r²SCAN with half a core hole run on a-InGaZnO₄ model prepared by cooling at 3 K/ps, O atom (of a hydroxyl; neighbours In at 2.11 Å (which has 6 O), In at 2.14 Å (6 O); H at 0.980 Å; 0.98 Å from the defect) at interstitial H (charge +1; as a hydroxyl; nearest metals In at 2.6 Å, Zn at 2.6 Å, In at 2.6 Å, Ga at 2.7 Å and Zn at 2.9 Å), 1 eV line broadening, absolute energy scale set by the measured peak of ZnO (remark: not checked against measurements; a learned potential made the glass; includes a lasting rearrangement of the glass) finished: O K-edge peak absorption cross section (single peak) = 1.38 Mb